DFT results

| crystal | system | method | remark | result |
|---|---|---|---|---|
| amorphous In-Ga-Zn oxide (In:Ga:Zn = 1:4:1) | O atom (of a hydroxyl; neighbours Ga at 1.97 Å (which has 5 O), In at 2.15 Å (6 O), Zn at 2.21 Å (5 O); H at 0.997 Å; 1.0 Å from the defect) at interstitial H (charge +1; as a hydroxyl; nearest metals Zn at 2.5 Å, Ga at 2.6 Å, In at 2.6 Å, Ga at 2.8 Å and Ga at 2.8 Å), 1 eV broadening, energy scale calibrated to ZnO's measured peak | r²SCAN with a full core hole | such values missed their lab check; a learned potential made the glass; includes a lasting rearrangement of the glass | photon energy at which the O K-edge absorption cross section first reaches 0.25 Mb 533.64 eV; center of gravity of the O K-edge absorption from 528 to 548 eV 539.65 eV; 1st peak energy in O K-XANES (of 2 peaks) 538.9 eV; absorption peak position E_peak at the O K edge (peak 2 of 2) 546.0 eV |
| amorphous In-Ga-O with In:Ga = 3:1 | O atom (neighbours In at 2.11 Å (which has 5 O), In at 2.14 Å (5 O), In at 2.25 Å (5 O), In at 2.55 Å (5 O); 2.35 Å from the defect) at an O vacancy (charge +2; the missing O was bonded to 3 In; nearest metals In at 2.2 Å, In at 2.3 Å, In at 2.4 Å, Ga at 3.6 Å and Ga at 3.8 Å), convolved with a 1 eV broadening function, energies calibrated on the observed peak of ZnO | r²SCAN with a full core hole | such values missed their lab check; a learned potential made the glass; includes a lasting rearrangement of the glass | photon energy at which the O K-edge absorption cross section first reaches 0.25 Mb 531.51 eV; center of gravity of the O K-edge absorption from 528 to 548 eV 537.92 eV; 1st peak energy in O K-XANES (of 2 peaks) 533.1 eV; absorption peak position E_peak at the O K edge (peak 2 of 2) 539.0 eV |
| amorphous Ga-Zn-O with Ga:Zn = 5:1 | O atom (neighbours Ga at 1.79 Å (which has 4 O), Ga at 1.81 Å (4 O)), defect-free, melt-quenched sample 3, broadened by 1 eV, energy scale aligned to the experimental peak of ZnO | r²SCAN with a full core hole | such values missed their lab check; a learned potential made the glass | photon energy at which the O K-edge absorption cross section first reaches 0.25 Mb 531.58 eV; center of gravity of the O K-edge absorption from 528 to 548 eV 538.30 eV; 1st peak energy in O K-XANES (of 3 peaks) 533.5 eV; absorption peak position E_peak at the O K edge (peak 2 of 3) 537.6 eV; energy of the 3rd of 3 peaks in the O K-edge XAS spectrum 543.8 eV |
| amorphous In-Zn oxide (In:Zn = 5:1) | O atom (neighbours In at 2.05 Å (which has 5 O), In at 2.06 Å (5 O), In at 2.14 Å (5 O)), defect-free, quenched sample 2, 1 eV broadening, energy scale calibrated to ZnO's measured peak | r²SCAN with half a core hole | such values missed their lab check; a learned potential made the glass | photon energy at which the O K-edge absorption cross section first reaches 0.25 Mb 531.19 eV; center of gravity of the O K-edge absorption from 528 to 548 eV 538.50 eV; 1st peak energy in O K-XANES (of 5 peaks) 533.6 eV; absorption peak position E_peak at the O K edge (peak 2 of 5) 536.1 eV; energy of the 3rd of 5 peaks in the O K-edge XAS spectrum 538.9 eV; O K-edge NEXAFS peak position (4th of 5) 541.1 eV |
| amorphous In-Zn oxide (In:Zn = 2:1) | O atom (neighbours In at 2.08 Å (which has 6 O), In at 2.12 Å (5 O), In at 2.14 Å (5 O)), defect-free, quenched sample 4, 1 eV broadening, energy scale calibrated to ZnO's measured peak | r²SCAN with a full core hole | such values missed their lab check; a learned potential made the glass | photon energy at which the O K-edge absorption cross section first reaches 0.25 Mb 531.10 eV; center of gravity of the O K-edge absorption from 528 to 548 eV 538.22 eV; 1st peak energy in O K-XANES (of 3 peaks) 532.8 eV; absorption peak position E_peak at the O K edge (peak 2 of 3) 535.7 eV; energy of the 3rd of 3 peaks in the O K-edge XAS spectrum 539.6 eV |
| amorphous In-Ga-O with In:Ga = 1:2 | O atom (neighbours Ga at 1.91 Å (which has 4 O), Ga at 1.92 Å (5 O), In at 2.18 Å (6 O); 3.41 Å from the defect) at an O vacancy (charge +2; the missing O was bonded to 4 In; nearest metals In at 2.0 Å, In at 2.2 Å, In at 2.5 Å, Ga at 3.2 Å and In at 3.5 Å), convolved with a 1 eV broadening function, energies calibrated on the observed peak of ZnO | LAK with a full core hole on r²SCAN geometries | such values missed their lab check; a learned potential made the glass; includes a lasting rearrangement of the glass | photon energy at which the O K-edge absorption cross section first reaches 0.25 Mb 532.48 eV; center of gravity of the O K-edge absorption from 528 to 548 eV 538.13 eV; 1st peak energy in O K-XANES (of 2 peaks) 533.9 eV; absorption peak position E_peak at the O K edge (peak 2 of 2) 543.9 eV |
| amorphous Ga-Zn-O with Ga:Zn = 1:2 | O atom (neighbours Zn at 1.93 Å (which has 4 O), Zn at 2.02 Å (4 O), Zn at 2.04 Å (4 O), Ga at 2.11 Å (5 O)), lower-energy rearrangement of defect-free quenched sample 7, with a broadening of 1 eV, photon energies calibrated to the peak measured for ZnO | r²SCAN with a full core hole | such values missed their lab check; a learned potential made the glass | photon energy at which the O K-edge absorption cross section first reaches 0.25 Mb 531.62 eV; center of gravity of the O K-edge absorption from 528 to 548 eV 538.70 eV; 1st peak energy in O K-XANES (of 4 peaks) 533.3 eV; absorption peak position E_peak at the O K edge (peak 2 of 4) 536.8 eV; energy of the 3rd of 4 peaks in the O K-edge XAS spectrum 539.6 eV; O K-edge NEXAFS peak position (4th of 4) 542.1 eV |
| a-InGaZnO₄ (low density, 5.24 g/cc) | O atom (of a hydroxyl; neighbours Zn at 2.12 Å (which has 4 O), In at 2.29 Å (5 O), In at 2.60 Å (6 O); H at 0.986 Å; 0.99 Å from the defect) at interstitial H (charge +1; as a hydroxyl; nearest metals Zn at 2.6 Å, Zn at 2.6 Å, In at 2.8 Å, In at 2.9 Å and Ga at 3.2 Å), convolved with a 1 eV broadening function, energies calibrated on the observed peak of ZnO | r²SCAN with a full core hole | such values missed their lab check; a learned potential made the glass | photon energy at which the O K-edge absorption cross section first reaches 0.25 Mb 532.87 eV; center of gravity of the O K-edge absorption from 528 to 548 eV 538.92 eV; 1st peak energy in O K-XANES (of 2 peaks) 536.5 eV; absorption peak position E_peak at the O K edge (peak 2 of 2) 539.1 eV |
| amorphous oxide with a metal composition of In:Ga:Zn = 1:3:2 | O atom (neighbours Ga at 1.86 Å (which has 4 O), Ga at 1.92 Å (5 O), In at 2.13 Å (5 O)), defect-free, melt-quenched sample 7, broadened by 1 eV, energy scale aligned to the experimental peak of ZnO | r²SCAN with a full core hole | such values missed their lab check; a learned potential made the glass | photon energy at which the O K-edge absorption cross section first reaches 0.25 Mb 532.46 eV; center of gravity of the O K-edge absorption from 528 to 548 eV 538.48 eV; 1st peak energy in O K-XANES (of 2 peaks) 537.0 eV; absorption peak position E_peak at the O K edge (peak 2 of 2) 544.2 eV |
| amorphous In-Ga-Zn oxide (In:Ga:Zn = 2:3:1) | O atom (neighbours Ga at 1.83 Å (which has 5 O), Zn at 2.09 Å (5 O), In at 2.10 Å (6 O)), defect-free, quenched sample 5, 1 eV broadening, energy scale calibrated to ZnO's measured peak | r²SCAN with half a core hole | such values missed their lab check; a learned potential made the glass | photon energy at which the O K-edge absorption cross section first reaches 0.25 Mb 531.37 eV; center of gravity of the O K-edge absorption from 528 to 548 eV 538.83 eV; 1st peak energy in O K-XANES (of 3 peaks) 534.7 eV; absorption peak position E_peak at the O K edge (peak 2 of 3) 539.8 eV; energy of the 3rd of 3 peaks in the O K-edge XAS spectrum 541.4 eV |
| amorphous In-Ga-Zn oxide (In:Ga:Zn = 10:1:1) | O atom (neighbours In at 2.04 Å (which has 5 O), In at 2.07 Å (5 O), In at 2.10 Å (5 O)), defect-free, quenched sample 4, 1 eV broadening, energy scale calibrated to ZnO's measured peak | LAK with a full core hole on r²SCAN geometries | such values missed their lab check; a learned potential made the glass | photon energy at which the O K-edge absorption cross section first reaches 0.25 Mb 531.29 eV; center of gravity of the O K-edge absorption from 528 to 548 eV 538.18 eV; 1st peak energy in O K-XANES (of 3 peaks) 533.5 eV; absorption peak position E_peak at the O K edge (peak 2 of 3) 535.9 eV; energy of the 3rd of 3 peaks in the O K-edge XAS spectrum 543.4 eV |
| amorphous Ga-Zn oxide (Ga:Zn = 2:1) | O atom (neighbours Ga at 1.80 Å (which has 4 O), Ga at 1.83 Å (4 O)), defect-free, quenched sample 6, 1 eV broadening, energy scale calibrated to ZnO's measured peak | r²SCAN with a full core hole | such values missed their lab check; a learned potential made the glass | photon energy at which the O K-edge absorption cross section first reaches 0.25 Mb 531.91 eV; center of gravity of the O K-edge absorption from 528 to 548 eV 538.44 eV; 1st peak energy in O K-XANES (of 2 peaks) 533.8 eV; absorption peak position E_peak at the O K edge (peak 2 of 2) 536.9 eV |
| amorphous oxide with a metal composition of In:Ga:Zn = 3:2:1 | O atom (neighbours Ga at 1.85 Å (which has 5 O), In at 2.08 Å (6 O), In at 2.15 Å (6 O)), defect-free, melt-quenched sample 7, broadened by 1 eV, energy scale aligned to the experimental peak of ZnO | LAK with a full core hole on r²SCAN geometries | such values missed their lab check; a learned potential made the glass | photon energy at which the O K-edge absorption cross section first reaches 0.25 Mb 531.25 eV; center of gravity of the O K-edge absorption from 528 to 548 eV 538.63 eV; 1st peak energy in O K-XANES (of 3 peaks) 533.8 eV; absorption peak position E_peak at the O K edge (peak 2 of 3) 539.2 eV; energy of the 3rd of 3 peaks in the O K-edge XAS spectrum 547.2 eV |
| amorphous oxide with a metal composition of In:Ga:Zn = 1:2:1 | O atom (neighbours Zn at 1.95 Å (which has 4 O), Ga at 1.95 Å (5 O), Ga at 2.02 Å (5 O), Zn at 2.03 Å (4 O)), defect-free, melt-quenched sample 8, broadened by 1 eV, energy scale aligned to the experimental peak of ZnO | r²SCAN with half a core hole | such values missed their lab check; a learned potential made the glass | photon energy at which the O K-edge absorption cross section first reaches 0.25 Mb 532.99 eV; center of gravity of the O K-edge absorption from 528 to 548 eV 539.15 eV; 1st peak energy in O K-XANES (of 2 peaks) 536.7 eV; absorption peak position E_peak at the O K edge (peak 2 of 2) 540.5 eV |
| amorphous In-Ga oxide (In:Ga = 2:1) | O atom (of a hydroxyl; neighbours Ga at 1.86 Å (which has 5 O), In at 2.16 Å (5 O); H at 1.026 Å; 1.03 Å from the defect) at interstitial H (charge +1; as a hydroxyl; nearest metals In at 2.3 Å, Ga at 2.4 Å, Ga at 2.7 Å, In at 3.0 Å and In at 3.2 Å), 1 eV broadening, energy scale calibrated to ZnO's measured peak | r²SCAN with half a core hole | such values missed their lab check; a learned potential made the glass | photon energy at which the O K-edge absorption cross section first reaches 0.25 Mb 533.28 eV; center of gravity of the O K-edge absorption from 528 to 548 eV 540.31 eV; 1st peak energy in O K-XANES (of 3 peaks) 534.9 eV; absorption peak position E_peak at the O K edge (peak 2 of 3) 537.0 eV; energy of the 3rd of 3 peaks in the O K-edge XAS spectrum 539.6 eV |
| Ga₂O₃ (amorphous) | O atom (of a hydroxyl; neighbours Ga at 1.85 Å (which has 4 O), Ga at 1.93 Å (5 O); H at 1.021 Å; 1.02 Å from the defect) at interstitial H (charge +1; as a hydroxyl; nearest metals Ga at 2.3 Å, Ga at 2.3 Å, Ga at 2.5 Å, Ga at 2.5 Å and Ga at 3.1 Å), convolved with a 1 eV broadening function, energies calibrated on the observed peak of ZnO | r²SCAN with a full core hole | such values missed their lab check; a learned potential made the glass | photon energy at which the O K-edge absorption cross section first reaches 0.25 Mb 533.59 eV; center of gravity of the O K-edge absorption from 528 to 548 eV 540.16 eV; 1st peak energy in O K-XANES (of 4 peaks) 534.7 eV; absorption peak position E_peak at the O K edge (peak 2 of 4) 539.4 eV; energy of the 3rd of 4 peaks in the O K-edge XAS spectrum 541.0 eV; O K-edge NEXAFS peak position (4th of 4) 545.5 eV |
| amorphous Ga-Zn-O with Ga:Zn = 1:5 | O atom (of a hydroxyl; neighbours Zn at 2.01 Å (which has 4 O), Zn at 2.09 Å (4 O), Zn at 2.18 Å (4 O); H at 0.969 Å; 0.97 Å from the defect) at interstitial H (charge +1; as a hydroxyl; nearest metals Zn at 2.6 Å, Zn at 2.7 Å, Zn at 2.8 Å, Zn at 3.0 Å and Zn at 3.0 Å), convolved with a 1 eV broadening function, energies calibrated on the observed peak of ZnO | r²SCAN with half a core hole | such values missed their lab check; a learned potential made the glass; includes a lasting rearrangement of the glass | photon energy at which the O K-edge absorption cross section first reaches 0.25 Mb 533.92 eV; center of gravity of the O K-edge absorption from 528 to 548 eV 539.85 eV; 1st peak energy in O K-XANES (of 2 peaks) 538.4 eV; absorption peak position E_peak at the O K edge (peak 2 of 2) 544.5 eV |
| amorphous In-Ga-O with In:Ga = 1:5 | O atom (neighbours Ga at 1.81 Å (which has 4 O), Ga at 1.86 Å (4 O), Ga at 1.93 Å (5 O)), defect-free, melt-quenched sample 5, broadened by 1 eV, energy scale aligned to the experimental peak of ZnO | r²SCAN with a full core hole | such values missed their lab check; a learned potential made the glass | photon energy at which the O K-edge absorption cross section first reaches 0.25 Mb 533.14 eV; center of gravity of the O K-edge absorption from 528 to 548 eV 539.17 eV; 1st peak energy in O K-XANES (of 3 peaks) 535.3 eV; absorption peak position E_peak at the O K edge (peak 2 of 3) 537.9 eV; energy of the 3rd of 3 peaks in the O K-edge XAS spectrum 544.6 eV |
| amorphous oxide with a metal composition of In:Ga:Zn = 2:1:1 | O atom (neighbours Ga at 1.84 Å (which has 4 O), Ga at 1.90 Å (4 O), In at 2.14 Å (5 O); 2.1 Å from the defect) at an O vacancy (charge +2; the missing O was bonded to 1 In, 2 Ga and 1 Zn; nearest metals In at 1.9 Å, Ga at 2.2 Å, Zn at 2.2 Å, Ga at 2.3 Å and Zn at 2.9 Å), convolved with a 1 eV broadening function, energies calibrated on the observed peak of ZnO | r²SCAN with a full core hole | such values missed their lab check; a learned potential made the glass | photon energy at which the O K-edge absorption cross section first reaches 0.25 Mb 531.78 eV; center of gravity of the O K-edge absorption from 528 to 548 eV 538.74 eV; 1st peak energy in O K-XANES (of 4 peaks) 534.6 eV; absorption peak position E_peak at the O K edge (peak 2 of 4) 537.4 eV; energy of the 3rd of 4 peaks in the O K-edge XAS spectrum 539.1 eV; O K-edge NEXAFS peak position (4th of 4) 542.6 eV |
| amorphous oxide with a metal composition of In:Ga:Zn = 2:1:3 | O atom (neighbours Zn at 1.95 Å (which has 4 O), Zn at 2.02 Å (5 O), Zn at 2.11 Å (5 O), In at 2.19 Å (5 O)), defect-free, melt-quenched sample 2, broadened by 1 eV, energy scale aligned to the experimental peak of ZnO | r²SCAN with half a core hole | such values missed their lab check; a learned potential made the glass | photon energy at which the O K-edge absorption cross section first reaches 0.25 Mb 531.68 eV; center of gravity of the O K-edge absorption from 528 to 548 eV 538.76 eV; 1st peak energy in O K-XANES (of 3 peaks) 534.8 eV; absorption peak position E_peak at the O K edge (peak 2 of 3) 541.5 eV; energy of the 3rd of 3 peaks in the O K-edge XAS spectrum 546.4 eV |
| amorphous In-Zn-O with In:Zn = 1:2 | O atom (neighbours Zn at 1.92 Å (which has 4 O), Zn at 1.98 Å (4 O), Zn at 1.98 Å (4 O), Zn at 1.99 Å (4 O)), lower-energy rearrangement of defect-free quenched sample 7, with a broadening of 1 eV, photon energies calibrated to the peak measured for ZnO | LAK with a full core hole on r²SCAN geometries | such values missed their lab check; a learned potential made the glass | photon energy at which the O K-edge absorption cross section first reaches 0.25 Mb 531.97 eV; center of gravity of the O K-edge absorption from 528 to 548 eV 538.86 eV; 1st peak energy in O K-XANES (of 4 peaks) 534.2 eV; absorption peak position E_peak at the O K edge (peak 2 of 4) 537.8 eV; energy of the 3rd of 4 peaks in the O K-edge XAS spectrum 541.5 eV; O K-edge NEXAFS peak position (4th of 4) 547.0 eV |
| amorphous In-Ga-Zn oxide (In:Ga:Zn = 3:1:1) | O atom (neighbours In at 2.05 Å (which has 6 O), In at 2.12 Å (6 O), In at 2.15 Å (6 O), In at 2.53 Å (6 O)), defect-free, quenched sample 7, 1 eV broadening, energy scale calibrated to ZnO's measured peak | LAK with a full core hole on r²SCAN geometries | such values missed their lab check; a learned potential made the glass | photon energy at which the O K-edge absorption cross section first reaches 0.25 Mb 531.75 eV; center of gravity of the O K-edge absorption from 528 to 548 eV 538.47 eV; 1st peak energy in O K-XANES (of 2 peaks) 533.4 eV; absorption peak position E_peak at the O K edge (peak 2 of 2) 539.4 eV |
| amorphous oxide with a metal composition of In:Ga:Zn = 1:3:6 | O atom (of a hydroxyl; neighbours Zn at 1.96 Å (which has 4 O), In at 2.03 Å (4 O); H at 0.993 Å; 0.99 Å from the defect) at interstitial H (charge +1; as a hydroxyl; nearest metals Zn at 2.5 Å, Ga at 2.7 Å, In at 2.8 Å, Zn at 3.0 Å and Zn at 3.1 Å), convolved with a 1 eV broadening function, energies calibrated on the observed peak of ZnO | LAK with a full core hole on r²SCAN geometries | such values missed their lab check; a learned potential made the glass | photon energy at which the O K-edge absorption cross section first reaches 0.25 Mb 533.05 eV; center of gravity of the O K-edge absorption from 528 to 548 eV 539.69 eV; 1st peak energy in O K-XANES (of 2 peaks) 538.8 eV; absorption peak position E_peak at the O K edge (peak 2 of 2) 544.7 eV |
| amorphous In-Ga-O with In:Ga = 1:1 | O atom (neighbours Ga at 2.01 Å (which has 5 O), In at 2.12 Å (5 O), In at 2.16 Å (5 O), In at 2.32 Å (5 O); 2.4 Å from the defect) at an O vacancy (charge +2; the missing O was bonded to 1 In and 2 Ga; nearest metals Ga at 1.9 Å, Ga at 2.1 Å, In at 2.4 Å, In at 3.4 Å and In at 3.6 Å), convolved with a 1 eV broadening function, energies calibrated on the observed peak of ZnO | LAK with a full core hole on r²SCAN geometries | such values missed their lab check; a learned potential made the glass | photon energy at which the O K-edge absorption cross section first reaches 0.25 Mb 531.97 eV; center of gravity of the O K-edge absorption from 528 to 548 eV 538.29 eV; 1st peak energy in O K-XANES (of 3 peaks) 533.4 eV; absorption peak position E_peak at the O K edge (peak 2 of 3) 537.9 eV; energy of the 3rd of 3 peaks in the O K-edge XAS spectrum 545.2 eV |
| amorphous In-Zn oxide (In:Zn = 1:5) | O atom (neighbours Zn at 1.94 Å (which has 5 O), Zn at 1.98 Å (5 O), Zn at 2.01 Å (4 O), In at 2.26 Å (6 O)), defect-free, quenched sample 2, 1 eV broadening, energy scale calibrated to ZnO's measured peak | r²SCAN with half a core hole | such values missed their lab check; a learned potential made the glass | photon energy at which the O K-edge absorption cross section first reaches 0.25 Mb 531.69 eV; center of gravity of the O K-edge absorption from 528 to 548 eV 538.64 eV; 1st peak energy in O K-XANES (of 2 peaks) 534.3 eV; absorption peak position E_peak at the O K edge (peak 2 of 2) 537.6 eV |
| amorphous In-Ga-Zn oxide (In:Ga:Zn = 5:1:6) | O atom (neighbours Zn at 1.95 Å (which has 4 O), Zn at 2.18 Å (5 O), Zn at 2.21 Å (5 O), In at 2.29 Å (6 O)), defect-free, quenched sample 5, 1 eV broadening, energy scale calibrated to ZnO's measured peak | LAK with a full core hole on r²SCAN geometries | such values missed their lab check; a learned potential made the glass | photon energy at which the O K-edge absorption cross section first reaches 0.25 Mb 531.41 eV; center of gravity of the O K-edge absorption from 528 to 548 eV 537.90 eV; 1st peak energy in O K-XANES (of 3 peaks) 534.0 eV; absorption peak position E_peak at the O K edge (peak 2 of 3) 537.2 eV; energy of the 3rd of 3 peaks in the O K-edge XAS spectrum 544.4 eV |
| amorphous oxide with a metal composition of In:Ga:Zn = 4:1:1 | O atom (neighbours Ga at 1.95 Å (which has 5 O), In at 2.14 Å (5 O), In at 2.16 Å (6 O), In at 2.20 Å (6 O)), defect-free, melt-quenched sample 5, broadened by 1 eV, energy scale aligned to the experimental peak of ZnO | r²SCAN with a full core hole | such values missed their lab check; a learned potential made the glass | photon energy at which the O K-edge absorption cross section first reaches 0.25 Mb 532.19 eV; center of gravity of the O K-edge absorption from 528 to 548 eV 538.64 eV; 1st peak energy in O K-XANES (of 2 peaks) 534.0 eV; absorption peak position E_peak at the O K edge (peak 2 of 2) 539.4 eV |
| amorphous In-Zn oxide (In:Zn = 1:3) | O atom (of a hydroxyl; neighbours Zn at 1.99 Å (which has 4 O), Zn at 1.99 Å (4 O), Zn at 1.99 Å (4 O); H at 1.033 Å; 1.03 Å from the defect) at interstitial H (charge +1; as a hydroxyl; nearest metals Zn at 2.4 Å, Zn at 2.4 Å, Zn at 2.5 Å, Zn at 2.5 Å and In at 3.0 Å), 1 eV broadening, energy scale calibrated to ZnO's measured peak | LAK with a full core hole on r²SCAN geometries | such values missed their lab check; a learned potential made the glass; includes a lasting rearrangement of the glass | photon energy at which the O K-edge absorption cross section first reaches 0.25 Mb 533.63 eV; center of gravity of the O K-edge absorption from 528 to 548 eV 539.83 eV; 1st peak energy in O K-XANES (of 2 peaks) 535.5 eV; absorption peak position E_peak at the O K edge (peak 2 of 2) 540.3 eV |
| amorphous Ga-Zn-O with Ga:Zn = 1:1 | O atom (of a hydroxyl; neighbours Ga at 1.88 Å (which has 4 O), Zn at 1.94 Å (4 O); H at 0.981 Å; 0.98 Å from the defect) at interstitial H (charge +1; as a hydroxyl; nearest metals Zn at 2.3 Å, Zn at 2.3 Å, Ga at 2.4 Å, Zn at 2.5 Å and Ga at 3.0 Å), convolved with a 1 eV broadening function, energies calibrated on the observed peak of ZnO | r²SCAN with a full core hole | such values missed their lab check; a learned potential made the glass | photon energy at which the O K-edge absorption cross section first reaches 0.25 Mb 534.08 eV; center of gravity of the O K-edge absorption from 528 to 548 eV 539.65 eV; 1st peak energy in O K-XANES (of 2 peaks) 537.7 eV; absorption peak position E_peak at the O K edge (peak 2 of 2) 546.9 eV |
| amorphous In-Zn oxide (In:Zn = 1:1) | O atom (neighbours Zn at 1.85 Å (which has 3 O), Zn at 2.01 Å (4 O), Zn at 2.07 Å (4 O), In at 2.09 Å (5 O); 3.67 Å from the defect) at an O vacancy (charge +2; the missing O was bonded to 1 In and 2 Zn; nearest metals Zn at 2.0 Å, In at 2.1 Å, Zn at 2.4 Å, Zn at 3.4 Å and Zn at 3.4 Å), 1 eV broadening, energy scale calibrated to ZnO's measured peak | r²SCAN with a full core hole | such values missed their lab check; a learned potential made the glass; includes a lasting rearrangement of the glass | photon energy at which the O K-edge absorption cross section first reaches 0.25 Mb 531.72 eV; center of gravity of the O K-edge absorption from 528 to 548 eV 538.74 eV; 1st peak energy in O K-XANES (of 4 peaks) 533.0 eV; absorption peak position E_peak at the O K edge (peak 2 of 4) 536.5 eV; energy of the 3rd of 4 peaks in the O K-edge XAS spectrum 543.6 eV; O K-edge NEXAFS peak position (4th of 4) 545.7 eV |
| amorphous oxide with a metal composition of In:Ga:Zn = 1:1:2 | O atom (neighbours Ga at 1.83 Å (which has 4 O), Zn at 2.07 Å (4 O), In at 2.16 Å (6 O), In at 2.29 Å (6 O)), defect-free, melt-quenched sample 8, broadened by 1 eV, energy scale aligned to the experimental peak of ZnO | r²SCAN with a full core hole | such values missed their lab check; a learned potential made the glass | photon energy at which the O K-edge absorption cross section first reaches 0.25 Mb 532.65 eV; center of gravity of the O K-edge absorption from 528 to 548 eV 538.52 eV; 1st peak energy in O K-XANES (of 4 peaks) 534.4 eV; absorption peak position E_peak at the O K edge (peak 2 of 4) 537.8 eV; energy of the 3rd of 4 peaks in the O K-edge XAS spectrum 541.0 eV; O K-edge NEXAFS peak position (4th of 4) 546.0 eV |
| amorphous oxide with a metal composition of In:Ga:Zn = 3:1:2 | O atom (neighbours Ga at 1.92 Å (which has 5 O), Zn at 2.07 Å (4 O), In at 2.14 Å (5 O), Zn at 2.22 Å (5 O)), defect-free, melt-quenched sample 6, broadened by 1 eV, energy scale aligned to the experimental peak of ZnO | LAK with a full core hole on r²SCAN geometries | such values missed their lab check; a learned potential made the glass | photon energy at which the O K-edge absorption cross section first reaches 0.25 Mb 531.91 eV; center of gravity of the O K-edge absorption from 528 to 548 eV 538.15 eV; 1st peak energy in O K-XANES (of 3 peaks) 535.0 eV; absorption peak position E_peak at the O K edge (peak 2 of 3) 539.9 eV; energy of the 3rd of 3 peaks in the O K-edge XAS spectrum 546.2 eV |